Simulation summary

We ran MACE-MPA-0 (machine-learned potential) on Si2Ge3C (Imm2) (+1% biaxial strain in the (001) plane, other dimensions held) and found that its lowest optical phonon at the zone centre (negative if imaginary) is 100.0 cm⁻¹. When MnZnSn (#129) (on the lattice of MnZnGe) is calculated with SevenNet-0 (machine-learned potential), the lowest optical phonon at the zone centre (negative if imaginary) is 97.88 cm⁻¹. When ScSnSbTe4 (#160) (+2% uniaxial strain along [0001], other dimensions held) is calculated with r²SCAN+rVV10, the lowest optical phonon at the zone centre (negative if imaginary) is 31.85 cm⁻¹. When CsScS2 (P63/mmc) (-4.5% uniaxial strain along [1-100]) is calculated with vdW-DF3-opt2, the lowest optical phonon at the zone centre (negative if imaginary) is 49.30 cm⁻¹. We ran PBEsol on copper(III) fluoride (CuF3) (#182) and found that its lowest optical phonon at the zone centre (negative if imaginary) is 160.5 cm⁻¹. We ran HSE06 on Ca2YS3 (#164) (+3% uniaxial strain along [0001]) and found that its lowest optical phonon at the zone centre (negative if imaginary) is 113.8 cm⁻¹. When AgHg2BSe2S2 (#31) is calculated with r2SCAN, the lowest optical phonon at the zone centre (negative if imaginary) is 10.04 cm⁻¹. When Cd3Ga3Bi3SeS2 (#8) is calculated with PBEsol, the lowest optical phonon at the zone centre (negative if imaginary) is 34.30 cm⁻¹. We ran PBEsol on W2AlSb3 (#115) and found that its lowest optical phonon at the zone centre (negative if imaginary) is 96.41 cm⁻¹. When InGa3P3Sb (#160) is calculated with LDA, the lowest optical phonon at the zone centre (negative if imaginary) is 44.47 cm⁻¹. We ran r2SCAN on ZrSi2-type hafnium disilicide and found that its lowest optical phonon at the zone centre (negative if imaginary) is 111.5 cm⁻¹. We ran LDA on AlBiSe (P21/m) (+1.2% uniaxial strain along [010]) and found that its lowest optical phonon at the zone centre (negative if imaginary) is 49.23 cm⁻¹. We ran PBEsol on Cs2SeF2Cl4 (#139) and found that its lowest optical phonon at the zone centre (negative if imaginary) is -28.74 cm⁻¹, its mean electronic relative permittivity is 3.065, its long-wavelength refractive index (mean over directions) is 1.751 and its birefringence (extraordinary less ordinary index) is -0.207. When manganese disilicide (MnSi2) (#181) is calculated with SevenNet-0 (machine-learned potential), the lowest optical phonon at the zone centre (negative if imaginary) is 75.24 cm⁻¹. When Fe3Ni4Ga (#123) is calculated with SevenNet-0 (machine-learned potential), the lowest optical phonon at the zone centre (negative if imaginary) is 119.1 cm⁻¹. When aluminum arsenate (AlAsO4) (#152) is calculated with HSE06, the lowest optical phonon at the zone centre (negative if imaginary) is 46.11 cm⁻¹. We ran PET-OMat-S (machine-learned potential) on W6Ge2P (#189) and found that its lowest optical phonon at the zone centre (negative if imaginary) is 40.57 cm⁻¹. When Y3Ru2In (#123) (+2% biaxial strain in the (110) plane, other dimensions held) is calculated with PBEsol, the lowest optical phonon at the zone centre (negative if imaginary) is 57.99 cm⁻¹. When Li2InGaO4 (#82) is calculated with MACE-MPA-0 (machine-learned potential), the lowest optical phonon at the zone centre (negative if imaginary) is 159.7 cm⁻¹. We ran PET-OMat-S (machine-learned potential) on Cd4Co (I4/m) (+2.25% biaxial strain in the (001) plane, other dimensions held) and found that its lowest optical phonon at the zone centre (negative if imaginary) is 17.20 cm⁻¹. We ran r2SCAN on ilmenite-type zinc metatitanate (+0.75% uniaxial strain along [0001]) and found that its lowest optical phonon at the zone centre (negative if imaginary) is 135.8 cm⁻¹, its mean electronic relative permittivity is 5.301, its long-wavelength refractive index (mean over directions) is 2.303 and its birefringence (extraordinary less ordinary index) is -0.219. When BaAu2Ga2 (#139) is calculated with HSE12, the lowest optical phonon at the zone centre (negative if imaginary) is 55.91 cm⁻¹. We ran r2SCAN on Cr7Ge (#200) (+1% biaxial strain in the (001) plane, other dimensions held) and found that its lowest optical phonon at the zone centre (negative if imaginary) is 155.4 cm⁻¹. We ran PET-OMat-S (machine-learned potential) on Mg2Zn5Te7 (#160) and found that its lowest optical phonon at the zone centre (negative if imaginary) is 19.08 cm⁻¹, its mean lattice thermal conductivity at 300 K is 7.513 W/(m K), its lattice thermal conductivity across the c axis at 300 K is 7.896 W/(m K), its lattice thermal conductivity along the c axis at 300 K is 6.747 W/(m K) and its mean lattice thermal conductivity at 300 K with a single isotope of each element is 7.712 W/(m K).